Simulation summary

compound, symmetry, system, functional, remark, result
neutral-ligand loss channel Pd(OH)(Me-amd) + e⁻ → Pd(OH)⁻ + Me-amd for the isolated molecule, -, "Me-amd: N,N'-dimethylacetamidinato", B2GP-PLYP-D3(BJ)//ωB97X-D3(BJ), not checked against measurements, 0 K thermochemical threshold energy 1.48 eV
hafnon (hafnium silicate), -, "bismuth at the hafnium position, μ_tot(q = 0) = 1 μB, μ_tot(q = -1) = 0 μB", HISS + one-dimensional multiphonon theory with HSE06 coupling, "other routes probably dominate; such values missed their lab check badly, and real capture can be far faster", "direct NMP hole capture cross section, 300 K, charge state -1 1.1e-22 cm²"
β-gallium oxide, -, "pair made of lithium at the gallium position and a vacant oxygen site, charge +1, spin 1/2, on the Ga site with 4 O at a mean 1.84 Å and the O site with 3 Ga at a mean 1.91 Å, about C1 symmetry, nucleus: Ga with 4 O at 1.83 to 1.89 Å, 1.89 Å from the atom with the most spin", HSE06, -, Voronoi spin population of the atom -0.006 electrons; N_s↑ − N_s↓ in the atom's PAW sphere -0.005 electrons; p-projected spin magnetization within the atom's PAW sphere -0.010 electrons; integrated d spin density inside the atomic PAW sphere 0.005 electrons
oxygen vacancy in amorphous In–Zn–O (In:Zn = 1:3), -, "E_F at the CBM, referenced to ½O₂", HISS, a learned potential made the glass; not checked against measurements, "σ(E_f,min + E_m,LR) over samples, q = +2 0.31 eV"
regular Si-Si bond with added H and F near the interface of SiO2 on Si(001) (model 3), -, "d_int = 1.6 Å (in Si, from interface #1)", HSE06, one site in one model; one charge is only metastable; the defect moves or rebonds away from this site; its depth differs with its charge; this method missed its lab check, "E(+1/0) − E_V, with E_V of Si -0.34 eV"
am-InGaZnO₄, -, "Zn atom (bonded to 4 O; 3.39 Å from the defect) at an O vacancy with one H 2.3 Å away (charge +1; as H on metal; the missing O was bonded to 1 In, 1 Ga and 2 Zn; the metals nearest to the vacant site are Ga at 2.0 Å, Zn at 2.2 Å, Zn at 2.4 Å, In at 3.0 Å and Ga at 3.1 Å)", LAK on r2SCAN geometries, "such values missed their lab check; a learned potential made the glass; the sign means little, as η is near 1", zinc-67 quadrupolar coupling C_Q 28.1 MHz
"HfO₂ (polar orthorhombic, No. 29) doped with Sc and V on 3.12% and 3.12% of the cation sites respectively", -, "σ = 0, one Hf₃₀ScVO₆₄ SQS supercell, coherent polarization reversal with polar/spacer layer exchange", LDA, the same calculation in r2SCAN+rVV10 missed its lab check; another path to the same state is lower; real films switch at far lower fields, "intrinsic coercive field from the maximum slope of the switching path, forward 19.2 MV/cm; intrinsic coercive field for backward switching, from the steepest slope of the energy path 19.6 MV/cm"
α-cristobalite SiO2(101) with 2.4 OSiMe3 and 2.4 OH per nm², -, "O atom (in a molecule with no bond to the surface; bonded to H and C; accepting an H bond from O, donating an H bond to O) of intact adsorbed BuOH, coverage 0.61 per nm²", r2SCAN on r2SCAN+rVV10 geometries, one of several forms of this termination, "ground-state q_Bader(O) -1.21 e; final-state Bader charge of O, including the core-hole charge -0.73 e; increase in the adsorbate's Bader electron population with the core hole (an overestimate of the charge transfer) 0.13"
interstitial H near the interface of amorphous Al2O3 on ZnO(11-20), -, "0.8 Å from interface 1 on the ZnO side, binds 1 O when charged +1 and 2 Zn when charged -1", HSE06, one site in one model; one charge is only metastable; not converged with the cell's size; its depth differs with its charge; this method missed its lab check; includes rebonding, mass-weighted structural difference between the equilibrium geometries in charge states +1 and -1 17.3 amu^½ Å
"zb-AlN:In,Gd with In on 12.5% and Gd on 12.5% of cation sites", -, "relaxed lattice parameters and positions (zero stress), one Al₃₆In₆Gd₆N₄₈ SQS, no configurational averaging", r2SCAN+rVV10, not checked against measurements, a lattice parameter 4.555 Å
the gas-phase abstraction GeH4 + CF3 → GeH3 + CHF3, -, -, transition-state theory with Eckart tunneling on ωB97M-V//ωB97X-D3(BJ), -, log10 of the per-collision reaction probability at 100 °C in the high-pressure limit -4.3; log10 of the per-collision reaction probability at 200 °C in the high-pressure limit -4.0; log10 of the per-collision reaction probability at 300 °C in the high-pressure limit -3.8; log10 of the per-collision reaction probability at 400 °C in the high-pressure limit -3.6
"monoclinic HfO₂(001) after fluorination, with 7.6 F atoms/nm² in bridge sites", -, "surface Hf atom (bonded to 4 O and 2 F, and to Cl of the adsorbate; 1.1 Å below the adsorbate-free surface's top heavy atom) beside reacted SiCl4 (split into Cl3Si (on Hf and O) and Cl (on Hf)), θ = 0.95 nm⁻²", HSE06 ΔSCF on r2SCAN+rVV10 geometries, "its lab check passed, but had no case like this; one of several forms of this termination; the surface is metastable, as it has a lower form; other products may be lower; less sure for a transition metal in a compound", Hf 4f7/2 chemical shift referenced to the substrate's own Hf 4f7/2 line 0.11 eV
wurtzite gallium nitride, -, "pair made of manganese at the gallium position and a vacant gallium site, charge +1, spin 2, about C1 symmetry, nucleus: Ga with 4 N at 1.93 to 1.95 Å, 5.17 Å from the atom with the most spin", r2SCAN on HSE06 geometries, a state with opposed spins is lower; the ground state is unsure, C_Q(⁶⁹Ga) 9.10 MHz; Voronoi spin population of the atom -0.005 electrons
cobalt interstitial in amorphous HfSiO₄, -, "charge state 0, averaged over cells", r2SCAN+rVV10 on r2SCAN geometries, not checked against measurements; a learned potential made the glass; charge or spin leaves the guest in some cells; an electronic state is unsure, "migration energy barrier to a distance of 10 Å, referenced to the lowest site 1.21 eV"
hexagonal lanthanum oxide, P-3m1, "pair made of fluorine at the oxygen position and hafnium at the lanthanum position, lowest-energy configuration for each charge state", r2SCAN, not checked against measurements, "(2+/+) defect level above the top of the valence band 3.89 eV; d(E_T − E_V)/dp, +2/+1 level 20 meV/GPa; ∂(E_CBM − ε(+2/+1))/∂P -18 meV/GPa"
amorphous In-Zn-O with In:Zn = 1:2, -, "Zn atom (bonded to 5 O at 1.95 to 2.46 Å), quenched structure 7, no defects", r2SCAN with semicore states, such values missed their lab check; a learned potential made the glass, zinc-67 quadrupolar coupling C_Q 17.1 MHz
Rh(111) with no preadsorbed species, -, "band of the antisymmetric Co-C stretch of CH bonded to two C and Co (2 modes per cell) at the reacting site after the step CoCp(CO)2 → Co(C5H5)(CO)* + CO*, cell area 1.0 nm²", r2SCAN+rVV10, the product may have lower forms, "mean internuclear distance r of the bonds taking part in the stretch 2.069 Å; interatomic force constant along the bond axis, from the Cartesian Hessian 5.2 eV/Å²; assigned motion's contribution to the vibrational band 57 %"
tungsten disilicide, I4/mmm, "vacancy-mediated bismuth diffusion, on the Si sublattice, in a pair with one Si vacancy", RPBE on r2SCAN geometries, not checked against measurements; may not be converged with the cell's size, solute–vacancy binding enthalpy at 0 K (positive when the pair is bound) 1.21 eV
"bare Ge(100), with buckled dimers (p(2×2))", -, "C atom (in C2H5; bonded to 3 H and C) of reacted AlEt3 (split into C4H10Al (on Ge) and C2H5 (on Ge)), coverage 0.78 per nm²", r2SCAN+rVV10, other products may be lower, bonded C–H distance 1.09 Å; C–C bond length 1.52 Å; height z (z = 0 at the top heavy atom of the adsorbate-free surface) 1.6 Å
interstitial hydrogen near the interface of amorphous SiO₂ on (010) β-Ga₂O₃, -, "1.6 Å into the amorphous SiO2 from interface 2, bonded to 1 O at charge +1, bonded to 1 Ga at charge -1, Fermi level at the VBM of β-Ga2O3, against H2 molecules", HSE06, one site in one model; its depth differs with its charge; not checked against measurements, "ΔE_f, charge state -1 3.69 eV"
NH₂ adsorbed on the clean Re(0001) surface, -, associative (non-dissociative) adsorption at 0.95 nm⁻², rev-vdW-DF2, -, shortest bond from adsorbate N to surface Re 2.15 Å
bare (111)-oriented aluminum surface, -, "surface Al atom (bonded to 6 Al, and to F of the adsorbate; 0.4 Å above the adsorbate-free surface's top heavy atom; one of 2 alike) beside reacted XeF2 (split into Xe (with no bond to the surface) and 2 × F (on Al)), θ = 0.91 nm⁻²", PBEsol ΔSCF on r2SCAN+rVV10 geometries, "its lab check passed, but had no case like this; other products may be lower", "E_B(Al 2p3/2) (E_F = 0, calibrated to one experimental line) 72.94 eV; Al 2p3/2 chemical shift referenced to the substrate's own Al 2p3/2 line 0.30 eV"
amorphous Ga-Zn-O with Ga:Zn = 1:2, -, "Ga atom (neighbours O at 1.83, 1.85, 1.86 and 2.01 Å; nearest metal Zn at 3.15 Å; 3.86 Å from the defect) at an O vacancy (charge +2; the missing O was bonded to 1 Ga and 2 Zn; nearest metals Ga at 1.9 Å, Zn at 2.6 Å, Zn at 3.0 Å, Ga at 3.0 Å and Zn at 3.6 Å)", r2SCAN ΔSCF, "not checked against measurements; a learned potential made the glass; without the cell's charged background, about 0.2 eV higher per unit of positive charge", "E_B(Ga 2p) − ⟨E_B(Ga 2p, defect-free film)⟩ -0.33 eV"
gas-phase ligand exchange Rh(acac)(cod) + AlCl3 → Rh(cod)Cl + Al(acac)Cl2, -, "acac: acetylacetonate, cod: 1,5-cyclooctadiene", ωB97X-D3(BJ), -, "Rh-Cl distance (new bond, first product) 2.27 Å; MBO of the newly formed Rh–Cl bond in product 1 0.83; Hirshfeld charge of Rh in the first product 0.36 e; Al-O bond length in the second product (bond formed by the reaction) 1.80 Å; Al–O Mayer bond order in the second product (new bond) 1.56; q_Hirshfeld(Al) in product 2 0.47 e"